Calculated properties

| formula | symmetry | case | functional | remark | min. Ti-Si distance at max. stress (neighbors defined at zero strain) [angstrom] | d_max(Ti–Si) at peak stress over pairs that are neighbors at zero strain [angstrom] | smallest silicon–silicon separation at maximum stress between atoms that were neighbours at zero strain [angstrom] | largest separation of initially neighboring silicon atoms at the highest stress reached [angstrom] |
|---|---|---|---|---|---|---|---|---|
| TiSi2 | Fddd | C54 structure, axes b < a < c, in tension along [001], other stresses relaxed | r2SCAN meta-GGA | past the first instability in r2SCAN | 2.64 | 2.95 | 2.55 | 2.90 |